First-principles data

| formula | case | functional | remark | result |
|---|---|---|---|---|
| hydroxyl-covered monoclinic HfO2(-111) with OH densities of 2.3 nm⁻² (terminal) and 2.3 nm⁻² (bridging) | C atom (in C12H27HfO3; bonded to O and 3 C; one of 3 alike) of the adsorbed product of the step O-H* + Hf(OtBu)4 → O-Hf(OtBu)3* + tBuOH, coverage 0.76 per nm² | HSE06 ΔSCF on r2SCAN+rVV10 geometries | not checked against measurements; the product may have lower forms | core-level C 1s binding-energy shift (relative to C bonded to O and 3 C in gaseous Hf(OtBu)4) 0.08 eV |
| clean Cu(111) | C atom (bonded to F and 2 C, and to Cu of the surface; one of 2 alike) of intact adsorbed hexafluorobutadiene, coverage 1.14 per nm² | PBEsol ΔSCF on r2SCAN+rVV10 geometries | not checked against measurements | core-level C 1s binding-energy shift (relative to C bonded to 2 C and F in gaseous C4F6, after adding the adsorbate-free surface's work function) -2.89 eV |
| Mo(110)-(2×1) with 0.5 ML of O in threefold hollow sites | C atom (bonded to H, N and 2 C; one of 2 alike) of intact adsorbed SiH3(NiPr2), coverage 0.89 per nm² | PBEsol ΔSCF on r2SCAN+rVV10 geometries | not checked against measurements; at best metastable, as a reacted form is lower; the hole is probably overscreened in this small cell | core-level C 1s binding-energy shift (relative to C bonded to H, N and 2 C in gaseous SiH3(NiPr2), after adding the adsorbate-free surface's work function) -0.16 eV |
| α-cristobalite SiO2(101) with 4.9 single silanols per nm² | C atom (in C4H11OSi; bonded to 3 H and Si; one of 2 alike) of the adsorbed product of the step O-H* + SiMe3(OEt) → O-SiMe2(OEt)* + CH4, coverage 0.61 per nm² | HSE06 ΔSCF on r2SCAN+rVV10 geometries | not checked against measurements; the product may have lower forms | core-level C 1s binding-energy shift (relative to C bonded to 3 H and Si in gaseous SiMe3(OEt)) 0.33 eV |
| O(2×2)/Ru(0001) surface with hcp-site O at 1/4 ML coverage | C atom (bonded to H and 2 C; one of 3 alike) of intact adsorbed MgCp2, coverage 0.99 per nm² | RPBE ΔSCF on r2SCAN+rVV10 geometries | not checked against measurements; partly dissociated, with a bond stretched by over 18% | core-level C 1s binding-energy shift (relative to C bonded to H, 2 C and Mg in gaseous MgCp2, after adding the adsorbate-free surface's work function) -1.16 eV |
| clean (001)-oriented C54 TiSi2 surface | C atom (bonded to H, C and N) of intact adsorbed pyrrole, coverage 0.64 per nm² | PBEsol ΔSCF on r2SCAN+rVV10 geometries | not checked against measurements; the thin slab distorts; the surface is metastable, as it has a lower form | core-level C 1s binding-energy shift (relative to C bonded to H, N and C in gaseous pyrrole, after adding the adsorbate-free surface's work function) -1.77 eV |
| unpassivated silicon (100) in the p(2×2) tilted-dimer structure | C atom (bonded to 3 H and O; one of 4 alike) of intact adsorbed Ti(OMe)4, coverage 0.85 per nm² | PBEsol ΔSCF on r2SCAN+rVV10 geometries | not checked against measurements; less sure, as electrons probably drifted into a level that the hole pulls down | core-level C 1s binding-energy shift (relative to C bonded to 3 H and O in gaseous Ti(OMe)4) -0.15 eV |
| TiN(111) covered by 2/3 ML O + 1/3 ML OH, both on the N sites that continue the bulk lattice | C atom (bonded to 3 H and C; one of 3 alike) of intact adsorbed GaEt3, coverage 1.08 per nm² | r2SCAN ΔSCF on r2SCAN+rVV10 geometries | not checked against measurements; an idealized termination; the hole is probably overscreened in this small cell | C 1s binding energy plus adsorbate-free surface work function, minus the 1s binding energy of C bonded to 3 H and C in gaseous triethylgallium -1.88 eV; final-state (screening) part of the C 1s shift (relative to C bonded to 3 H and C in gaseous GaEt3, after adding the adsorbate-free surface's work function) -1.29 eV |
| (111) surface of iridium with 25% of its fcc hollows occupied by oxygen in a 2×2 superstructure | C atom (bonded to H and 2 O) of intact adsorbed HCOOH, coverage 0.98 per nm² | PBEsol ΔSCF on r2SCAN+rVV10 geometries | not checked against measurements | ΔEB(C 1s) with Φ of the adsorbate-free surface added, referenced to the C site bonded to H and 2 O in gaseous HCOOH -2.43 eV |
| β-Si3N4(0001) surface with 6.0 NH2 and 6.0 NH groups per nm² | C atom (in C6H19HfN4; bonded to 3 H and C; one of 2 alike) of the adsorbed product of the step N-Hf(NEtMe)3* + N2H4 → N-Hf(NEtMe)2(NHNH2)* + HNEtMe (earlier: Hf(NEtMe)4 binds at N-H and loses NEtMe as HNEtMe), coverage 0.67 per nm² | r2SCAN ΔSCF on r2SCAN+rVV10 geometries | not checked against measurements; the product may have lower forms | C 1s binding energy shift relative to C bonded to 3 H and one C in gas-phase Hf(NEtMe)4 -1.49 eV; initial-state part of the C 1s shift (relative to C bonded to 3 H and C in gaseous Hf(NEtMe)4) -0.55 eV; final-state (screening) part of the C 1s shift (relative to C bonded to 3 H and C in gaseous Hf(NEtMe)4) -0.94 eV |
| clean β-Ga2O3(010) slab | C atom (in C5HF6O2; bonded to 3 F and C; C-F 1.33 to 1.35 Å, C-C 1.56 Å) of reacted hexafluoroacetylacetone (enol) (split into C5HF6O2 (on Ga and O) and H (on O)), coverage 0.73 per nm² | HSE06 ΔSCF on r2SCAN+rVV10 geometries | not checked against measurements; the surface is metastable, as it has a lower form; other products may be lower | C 1s core-level shift (CLS) referenced to C in gas-phase hfacH bound to 3 F and C with bond lengths to heavy atoms of 1.32, 1.34, 1.35 and 1.54 Å -1.36 eV |
| clean Rh(111) | C atom (bonded to 2 H, C and S) of intact adsorbed EtSH, coverage 1.01 per nm² | r2SCAN ΔSCF on r2SCAN+rVV10 geometries | not checked against measurements; at best metastable, as a reacted form is lower | core-level C 1s binding-energy shift (relative to C bonded to 2 H, C and S in gaseous EtSH, after adding the adsorbate-free surface's work function) -1.37 eV; initial-state part of the C 1s shift (relative to C bonded to 2 H, C and S in gaseous EtSH, after adding the adsorbate-free surface's work function) 1.47 eV; final-state (screening) part of the C 1s shift (relative to C bonded to 2 H, C and S in gaseous EtSH, after adding the adsorbate-free surface's work function) -2.84 eV |
| bare α-Al2O3 (0001) substrate | C atom (bonded to 3 H and C; one of 4 alike) of intact adsorbed Zr(NEtMe)4, coverage 0.73 per nm² | r2SCAN ΔSCF on r2SCAN+rVV10 geometries | not checked against measurements | core-level C 1s binding-energy shift (relative to C bonded to 3 H and C in gaseous Zr(NEtMe)4) -0.18 eV; initial-state part of the C 1s shift (relative to C bonded to 3 H and C in gaseous Zr(NEtMe)4) 0.63 eV; final-state (screening) part of the C 1s shift (relative to C bonded to 3 H and C in gaseous Zr(NEtMe)4) -0.81 eV |
| bare, unpassivated (110) RuAl | C atom (in C8H10O2Ru; bonded to O and Ru, and to 2 Ru and Al of the surface; one of 2 alike) of reacted tricarbonyl(2,3-dimethylbutadiene)ruthenium (split into C8H10O2Ru (on Al and Ru) and CO (on Ru)), coverage 1.00 per nm² | r2SCAN ΔSCF on r2SCAN+rVV10 geometries | not checked against measurements; other products may be lower | C 1s core-level shift (work function of the adsorbate-free surface added) with respect to C bound to O and Ru in gaseous Ru(dmbd)(CO)3 -3.08 eV; initial-state part of the C 1s shift (relative to C bonded to O and Ru in gaseous Ru(dmbd)(CO)3, after adding the adsorbate-free surface's work function) 0.05 eV; final-state (screening) part of the C 1s shift (relative to C bonded to O and Ru in gaseous Ru(dmbd)(CO)3, after adding the adsorbate-free surface's work function) -3.13 eV |
| clean CoSi2(111) surface with Si–Co–Si trilayer termination | C atom (in CO; bonded to O, and to Co of the surface) of reacted Mo(CO)6 (split into C5MoO5 (on Co and Si) and CO (on Co)), coverage 0.91 per nm² | r2SCAN ΔSCF on r2SCAN+rVV10 geometries | not checked against measurements; other products may be lower | C 1s core-level shift (work function of the adsorbate-free surface added) with respect to C bound to O and Mo in gaseous molybdenum hexacarbonyl -2.12 eV; initial-state part of the C 1s shift (relative to C bonded to O and Mo in gaseous hexacarbonylmolybdenum, after adding the adsorbate-free surface's work function) 0.48 eV; final-state (screening) part of the C 1s shift (relative to C bonded to O and Mo in gaseous hexacarbonylmolybdenum, after adding the adsorbate-free surface's work function) -2.60 eV |
| SiO2 on the polar planes of SiC (4H polytype, model 4) | C atom (bonded to 3 Si at 1.80 Å; 0.0 Å from the defect's centre; 0.8 Å into the 4H-SiC from the interface at the C face (000-1) of 4H-SiC) at a C dangling bond (backed by three Si) (charge -1; 0.8 Å into the 4H-SiC from the interface at the C face (000-1) of 4H-SiC) in a stack | PBEsol ΔSCF on HSE06 geometries | atoms' shifts narrowly missed their lab check; one small model of the interface | change in the same atom's C 1s binding energy on introducing the defect -2.19 eV; initial-state C 1s binding energy shift relative to the same atom in the defect-free structure -1.73 eV; C 1s chemical shift due to final-state effects, relative to the same atom in the defect-free system -0.46 eV |
| AlN(10-10) fully covered with Al-NH2 and N-H groups (one NH2 per top Al, one H per top N) | C atom (in C3H9Si; bonded to 3 H and Si; one of 3 alike) of the adsorbed product of the step N-H* + SiMe3(NMe2) → N-SiMe3* + HNMe2, coverage 1.08 per nm² | r2SCAN ΔSCF on r2SCAN+rVV10 geometries | not checked against measurements; the product may have lower forms | shift in carbon 1s binding energy from its value for C bonded to 3 H and one Si in N,N-dimethyltrimethylsilylamine vapour -1.36 eV; initial-state contribution to the C 1s core-level shift relative to C bonded to 3 H and Si in gas-phase SiMe3(NMe2) -0.28 eV; ΔBE_FS(C 1s) (final-state term, vs C bonded to 3 H and Si in gas-phase Me3SiNMe2) -1.08 eV |
| amorphous InGaZnO4 with 6.9 OH per nm² | C atom (bonded to H, O and 2 C) of intact adsorbed iPrOH, coverage 0.86 per nm² | r2SCAN ΔSCF on r2SCAN+rVV10 geometries | not checked against measurements; one small patch, and a learned potential made the glass; the surface is metastable, as it has a lower form | core-level C 1s binding-energy shift (relative to C bonded to H, O and 2 C in gaseous iPrOH) -0.48 eV; initial-state part of the C 1s shift (relative to C bonded to H, O and 2 C in gaseous iPrOH) 0.83 eV; final-state (screening) part of the C 1s shift (relative to C bonded to H, O and 2 C in gaseous iPrOH) -1.31 eV |
| 4H-carborundum | Ru_Si center, 4H polytype, charge 0, on the Si site with 4 C at 1.89 to 1.90 Å, atom: C with 3 Si at 1.88 Å and 1 Ru at 1.98 Å, 2.0 Å from the defect | r2SCAN ΔSCF | such values missed their lab check | carbon 1s core-electron binding energy minus its value at the same site in the defect-free lattice 0.03 eV; C 1s BE shift referenced to the mean over C sites in the pristine host 0.06 eV; initial-state contribution to the C 1s core-level shift relative to the same site in the perfect crystal 0.34 eV; final-state contribution to the C 1s core-level shift relative to the same site in the perfect crystal -0.31 eV |